At the ωB97M-V/C-PCM//B3LYP-D4 level, Si-H bond breaking by aqueous OH⁻ etchant on silicon (Si(SiH3)3-H cluster model) (3 additional explicit water molecules, 1 M etchant, associative mechanism) (remark: this method missed its lab check; the change with temperature is unreliable) shows a log10 of the Eyring rate per bond in s⁻¹ (80 °C, 1 mol/L of etchant) of 0.1.
According to LC-ωPBE-D3(BJ)/SMD//B3LYP-D4, the aqueous cleavage of the Sn-O bond of Sn(CH3)(OH)2-OSn(OH)2CH3 (a cluster model of a tin-oxo resist) by H2PO4⁻ (3 further explicit waters, etchant at 1 mol/L, a path on which the metal first binds the new group) (remark: this method missed its lab check; the change with temperature is unreliable; the metal has fewer neighbors than in many solids, so may react far more easily than its film; the metal may hold too few waters; ωB97M-V's barriers on metals are below measured ones; forms with a further bridge, which can be much lower, were left out) has a log10 of the Eyring rate per bond in s⁻¹ (80 °C, 1 mol/L of etchant) of 7.4 and a log10 of the Eyring rate per bond in s⁻¹ (160 °C, 1 mol/L of etchant) of 8.5.
At the ωB97M-V/C-PCM//B3LYP-D4 level, the Al-O bond-breaking step in the wet etch of Al(OH)2(H2O)-OSi(OH)3 (cluster model of Al silicate) by aqueous HF with H3O⁺ (route starting with metal binding of the new group, in 1 M pre-associated etchant with 3 extra explicit solvent waters) (remark: this method missed its lab check; the change with temperature is unreliable; the metal has fewer neighbors than in many solids, so may react far more easily than its film; the metal may hold too few waters; ωB97M-V's barriers on metals are below measured ones; forms with a further bridge, which can be much lower, were left out) shows a log10 of the Eyring rate per bond in s⁻¹ (80 °C, 1 mol/L of preassociated etchant) of -0.9.
According to r2SCAN-D4/SMD//B3LYP-D4, the cleavage of the Si–O bond by aqueous HF2⁻ in the Si(OH)3-OSiF3 cluster model of SiO2 (3 additional explicit water molecules, 1 M etchant, associative mechanism) (remark: this method missed its lab check; the change with temperature is unreliable) has a log10 of the Eyring rate per bond in s⁻¹ (80 °C, 1 mol/L of etchant) of 8.2.
According to LC-ωPBE-D3(BJ)/SMD//B3LYP-D4, the cleavage of the Ga–As bond by aqueous OH⁻ in the Ga(OH)2(H2O)-AsH2 cluster model of GaAs (1 M etchant, +2 explicit H2O, hydrolytic cleavage) (remark: this method missed its lab check; the change with temperature is unreliable; the metal has fewer neighbors than in many solids, so may react far more easily than its film; the metal may hold too few waters; ωB97M-V's barriers on metals are below measured ones) has a log10 of the Eyring rate per bond in s⁻¹ (80 °C, 1 mol/L of etchant) of -0.9.
According to PBE0-D3(BJ)/SMD//B3LYP-D4, the reaction of H3O⁺(aq) with the SiO2 model cluster SiF3-OSi(OSiH3)3 that hydrolyzes the Si–O bond (3 additional explicit water molecules, 1 M etchant, associative mechanism) (remark: this method missed its lab check; the change with temperature is unreliable; probably too high, as the hydronium must stay beside the bond) has a log10 of the Eyring rate per bond in s⁻¹ (80 °C, 1 mol/L of etchant) of 0.9 and a log10 of the Eyring rate per bond in s⁻¹ (160 °C, 1 mol/L of etchant) of 0.9.
According to LC-ωPBE-D3(BJ)/SMD//B3LYP-D4, aq. H2O2 oxidation of In(OH)2(H2O)-PH2 (In-P bond, InP cluster model) (3 additional explicit water molecules, 1 M etchant, stepwise oxidation) (remark: this method missed its lab check; the change with temperature is unreliable; the metal has fewer neighbors than in many solids, so may react far more easily than its film; the metal may hold too few waters; ωB97M-V's barriers on metals are below measured ones) has a log10 of the Eyring rate per bond in s⁻¹ (80 °C, 1 mol/L of etchant) of -8.3.
At the ωB97M-V/C-PCM//B3LYP-D4 level, F⁻-induced Ta–N scission under aqueous conditions in the TaO(OH)2-NHTaO(OH)2 cluster model of an oxidized tantalum nitride surface (plus 3 explicit H2O, etchant conc. 1 M, route beginning with attachment of the incoming group to the metal) (remark: this method missed its lab check; the change with temperature is unreliable; the metal has fewer neighbors than in many solids, so may react far more easily than its film; the metal may hold too few waters; ωB97M-V's barriers on metals are below measured ones; forms with a further bridge, which can be much lower, were left out) shows a log10 of the Eyring rate per bond in s⁻¹ (80 °C, 1 mol/L of etchant) of 4.7.
According to PBE0-D3(BJ)/SMD//B3LYP-D4, the breaking of the Si-Ge bond in a cluster model of SiGe, Si(GeH3)(OH)2-GeH3, on reaction with F⁻ in the aqueous phase (3 additional explicit water molecules, 1 M etchant, associative mechanism) (remark: this method missed its lab check; the change with temperature is unreliable; ωB97M-V's barriers for Ge and SiGe are far above those from measured etch rates) has a log10 of the Eyring rate per bond in s⁻¹ (80 °C, 1 mol/L of etchant) of 4.2.
According to r2SCAN-D4/SMD//B3LYP-D4, the aqueous wet-etch step in which water breaks the Ge-H bond of the germanium model cluster GeH2(GeH3)-H (direct mechanism in pure water, no adduct, 3 extra explicit H2O) (remark: this method missed its lab check; the change with temperature is unreliable; ωB97M-V's barriers for Ge and SiGe are far above those from measured etch rates) has a log10 of the Eyring rate per bond in s⁻¹ (80 °C, in pure water) of -13.3 and a log10 of the Eyring rate per bond in s⁻¹ (160 °C, in pure water) of -10.0.
At the DLPNO-CCSD(T)/CBS//B3LYP-D4 plus ωB97M-V/SMD solvation level, Ge–O bond cleavage in GeH3-OH by HF with H3O⁺ in aqueous solution (with 3 extra water molecules treated explicitly, 1 mol L⁻¹ preassembled etchant, via an associative pathway) (remark: this method missed its lab check; the change with temperature is unreliable; rough, as its top isn't a saddle) shows a log10 of the Eyring rate per bond in s⁻¹ (80 °C, 1 mol/L of preassociated etchant) of 9.4.
At the ωB97M-V/C-PCM//B3LYP-D4 level, the aqueous cleavage of the Zn-O bond of Zn(OH)(H2O)2-OZn(OH)(H2O)2 (a cluster model of an oxide of In, Ga, Zn or Sn, such as IGZO or ITO) by NH3 (3 further explicit waters, etchant at 1 mol/L, a path on which the metal first binds the new group) (remark: this method missed its lab check; the change with temperature is unreliable; the metal has fewer neighbors than in many solids, so may react far more easily than its film; the metal may hold too few waters; ωB97M-V's barriers on metals are below measured ones; forms with a further bridge, which can be much lower, were left out) shows a log10 of the Eyring rate per bond in s⁻¹ (80 °C, 1 mol/L of etchant) of 6.6.
At the PBE0-D3(BJ)/SMD//B3LYP-D4 level, the breaking of the Si-N bond in a cluster model of SiCN, Si(OH)3-NHCH3, on reaction with F⁻ in the aqueous phase (3 additional explicit water molecules, 1 M etchant, associative mechanism) (remark: this method missed its lab check; the change with temperature is unreliable; ωB97M-V's Si-N barriers are far below those from measured etch rates) shows a log10 of the Eyring rate per bond in s⁻¹ (80 °C, 1 mol/L of etchant) of 4.5.
At the r2SCAN-D4/SMD//B3LYP-D4 level, the aqueous cleavage of the B-O bond of [B(OH)F2-OSiH3]⁻ (a cluster model of borosilicate glass) by H3PO4 (3 further explicit waters, etchant at 1 mol/L, dissociative path) (remark: this method missed its lab check; the change with temperature is unreliable; rough, as its top isn't a saddle) shows a log10 of the Eyring rate per bond in s⁻¹ (80 °C, 1 mol/L of etchant) of 4.2 and a log10 of the Eyring rate per bond in s⁻¹ (160 °C, 1 mol/L of etchant) of 4.1.
At the r2SCAN-D4/SMD//B3LYP-D4 level, hydrolytic cleavage of the gallium–phosphorus bond of the GaP model compound Ga(OH)2(H2O)-PH2 by H2O in an aqueous medium (1 further explicit water, in pure water, hydrolysis) (remark: this method missed its lab check; the change with temperature is unreliable; the metal has fewer neighbors than in many solids, so may react far more easily than its film; the metal may hold too few waters; ωB97M-V's barriers on metals are below measured ones) shows a log10 of the Eyring rate per bond in s⁻¹ (80 °C, in pure water) of 4.4 and a log10 of the Eyring rate per bond in s⁻¹ (160 °C, in pure water) of 4.6.
At the ωB97M-V/C-PCM//B3LYP-D4 level, aqueous-phase H3PO4 attack cleaving the B–O linkage of a B(OH)2-OSi(OH)3 cluster representing borosilicate glass (2 additional explicit water molecules, 1 M etchant, associative mechanism) (remark: this method missed its lab check; the change with temperature is unreliable) shows a log10 of the Eyring rate per bond in s⁻¹ (80 °C, 1 mol/L of etchant) of 3.1 and a log10 of the Eyring rate per bond in s⁻¹ (160 °C, 1 mol/L of etchant) of 3.0.
At the ωB97M-V/C-PCM//B3LYP-D4 level, wet-chemical Si-H bond oxidation by aqueous Cl2 in a SiH(SiH3)2-H cluster representing silicon (3 additional explicit water molecules, 1 M etchant, single-step oxidation) (remark: this method missed its lab check; the change with temperature is unreliable) shows a log10 of the Eyring rate per bond in s⁻¹ (80 °C, 1 mol/L of etchant) of 2.8.
At the r2SCAN-D4/SMD//B3LYP-D4 level, the aqueous-phase peracetic acid oxidation of the Si-Ge bond in a SiHF2-GeH3 cluster representing SiGe (3 additional explicit water molecules, 1 M etchant, stepwise oxidation) (remark: this method missed its lab check; the change with temperature is unreliable; ωB97M-V's barriers for Ge and SiGe are far above those from measured etch rates) shows a log10 of the Eyring rate per bond in s⁻¹ (80 °C, 1 mol/L of etchant) of 7.9.
According to PBE0-D3(BJ)/SMD//B3LYP-D4, the aqueous-phase reaction of HF2⁻ with GeH2F-GeH3 (Ge cluster model) that breaks the Ge-Ge bond (3 additional explicit water molecules, 1 M etchant, associative mechanism) (remark: this method missed its lab check; the change with temperature is unreliable; ωB97M-V's barriers for Ge and SiGe are far above those from measured etch rates) has a log10 of the Eyring rate per bond in s⁻¹ (80 °C, 1 mol/L of etchant) of -8.6.
At the r2SCAN-D4/SMD//B3LYP-D4 level, the aqueous oxidation of the Si-Ge bond of Si(OSiH3)(GeH3)2-GeH3 (a cluster model of SiGe under its native oxide) by HO2⁻ (3 further explicit waters, etchant at 1 mol/L, multistep oxidation) (remark: this method missed its lab check; the change with temperature is unreliable; rough, as its top isn't a saddle; ωB97M-V's barriers for Ge and SiGe are far above those from measured etch rates) shows a log10 of the Eyring rate per bond in s⁻¹ (80 °C, 1 mol/L of etchant) of 7.6.
According to ωB97M-V/C-PCM//B3LYP-D4, the aqueous cleavage of the Si-O bond of Si(CH3)2(CH2OC(O)(C(CH3)(=CH2)))-OCH3 by acid hydrolysis with H3O⁺ (3 additional explicit water molecules, 1 M etchant, associative mechanism) (remark: this method missed its lab check; the change with temperature is unreliable) has a log10 of the Eyring rate per bond in s⁻¹ (80 °C, 1 mol/L of etchant) of 1.7 and a log10 of the Eyring rate per bond in s⁻¹ (160 °C, 1 mol/L of etchant) of 1.8.
According to PBE0-D3(BJ)/SMD//B3LYP-D4, the aqueous cleavage of the Si-F bond of Si(SiH3)3-F (a cluster model of silicon after a halogen's etch) by OH⁻ (6 further explicit waters, etchant at 1 mol/L, associative path) (remark: this method missed its lab check; the change with temperature is unreliable; rough, as its top isn't a saddle) has a log10 of the Eyring rate per bond in s⁻¹ (80 °C, 1 mol/L of etchant) of 7.5.
According to LC-ωPBE-D3(BJ)/SMD//B3LYP-D4, the aqueous cleavage of the Si-O bond of Si(OH)3-OGa(OH)2(H2O) (a cluster model of a silicate of Ga) by HF with H3O⁺ (3 further explicit waters, etchant at 1 mol/L, its parts already together, associative path) (remark: this method missed its lab check; the change with temperature is unreliable; the metal has fewer neighbors than in many solids, so may react far more easily than its film; the metal may hold too few waters; forms with a further bridge, which can be much lower, were left out) has a log10 of the Eyring rate per bond in s⁻¹ (80 °C, 1 mol/L of preassociated etchant) of 4.4.
According to r2SCAN-D4/SMD//B3LYP-D4, the oxidation of the Si-Si linkage in Si(OH)2F-SiH3 (a molecular model of silicon) in aqueous media with H2O2 as the oxidant (3 additional explicit water molecules, 1 M etchant, stepwise oxidation) (remark: this method missed its lab check; the change with temperature is unreliable) has a log10 of the Eyring rate per bond in s⁻¹ (80 °C, 1 mol/L of etchant) of 5.4.
According to r2SCAN-D4/SMD//B3LYP-D4, the aqueous cleavage of the B-N bond of B(OH)2-NHB(NH2)2 (a cluster model of boron nitride) by water (helped by H3PO4) (3 additional explicit water molecules, 1 M etchant, associative mechanism) (remark: this method missed its lab check; the change with temperature is unreliable) has a log10 of the Eyring rate per bond in s⁻¹ (80 °C, 1 mol/L of etchant) of 6.0 and a log10 of the Eyring rate per bond in s⁻¹ (160 °C, 1 mol/L of etchant) of 5.6.
At the ωB97M-V/C-PCM//B3LYP-D4 level, the wet-etch step in which aqueous HF2⁻ cleaves the Ge-H bond of the Ge cluster model GeH(GeH3)2-H (reactants plus 2 explicit H2O, etchant conc. 1 M, direct non-adduct route) (remark: this method missed its lab check; the change with temperature is unreliable; ωB97M-V's barriers for Ge and SiGe are far above those from measured etch rates) shows a log10 of the Eyring rate per bond in s⁻¹ (80 °C, 1 mol/L of etchant) of -9.5.
According to PBE0-D3(BJ)/SMD//B3LYP-D4, Si–N bond scission by NH4⁺/HF2⁻ in water for the Si(NHSiH3)2F-NHSiH3 cluster model of silicon nitride (with 3 extra water molecules treated explicitly, 1 mol L⁻¹ preassembled etchant, via an associative pathway) (remark: this method missed its lab check; the change with temperature is unreliable; ωB97M-V's Si-N barriers are far below those from measured etch rates) has a log10 of the Eyring rate per bond in s⁻¹ (80 °C, 1 mol/L of preassociated etchant) of 3.6.
At the LC-ωPBE-D3(BJ)/SMD//B3LYP-D4 level, the aqueous-phase reaction of H2F3⁻ with Ge(GeH3)(OH)2-GeH3 (Ge cluster model) that breaks the Ge-Ge bond (3 additional explicit water molecules, 1 M etchant, associative mechanism) (remark: this method missed its lab check; the change with temperature is unreliable; ωB97M-V's barriers for Ge and SiGe are far above those from measured etch rates) shows a log10 of the Eyring rate per bond in s⁻¹ (80 °C, 1 mol/L of etchant) of -9.4.
According to r2SCAN-D4/SMD//B3LYP-D4, HF-mediated Si–O bond scission in aqueous Si(OH)3-OGa(OH)2(H2O) (a molecular model of gallium silicate) (3 additional explicit water molecules, 1 M etchant, associative mechanism) (remark: this method missed its lab check; the change with temperature is unreliable; the metal has fewer neighbors than in many solids, so may react far more easily than its film; the metal may hold too few waters; forms with a further bridge, which can be much lower, were left out) has a log10 of the Eyring rate per bond in s⁻¹ (80 °C, 1 mol/L of etchant) of 6.0.
At the LC-ωPBE-D3(BJ)/SMD//B3LYP-D4 level, the aqueous cleavage of the B-N bond of B(OH)2-NHSiH3 (a cluster model of SiBN) by HF2⁻ (3 further explicit waters, etchant at 1 mol/L, associative path) (remark: this method missed its lab check; the change with temperature is unreliable) shows a log10 of the Eyring rate per bond in s⁻¹ (80 °C, 1 mol/L of etchant) of 0.5.
According to PBE0-D3(BJ)/SMD//B3LYP-D4, the aqueous cleavage of the Ga-N bond of GaCl2(H2O)-NH2 (a cluster model of GaN) by HF (3 further explicit waters, etchant at 1 mol/L, a path on which the metal first binds the new group) (remark: this method missed its lab check; the change with temperature is unreliable; the metal has fewer neighbors than in many solids, so may react far more easily than its film; the metal may hold too few waters; ωB97M-V's barriers on metals are below measured ones) has a log10 of the Eyring rate per bond in s⁻¹ (80 °C, 1 mol/L of etchant) of 4.2.
According to LC-ωPBE-D3(BJ)/SMD//B3LYP-D4, H2O2-mediated oxidation of the SiGeSn model compound Si(SiH3)(SnH3)(OH)–H at the Si–H bond in water (3 additional explicit water molecules, 1 M etchant, single-step oxidation) (remark: this method missed its lab check; the change with temperature is unreliable; B3LYP-D4 and ωB97M-V disagree, so the saddle may be misplaced; a lower path may exist) has a log10 of the Eyring rate per bond in s⁻¹ (80 °C, 1 mol/L of etchant) of -15.9.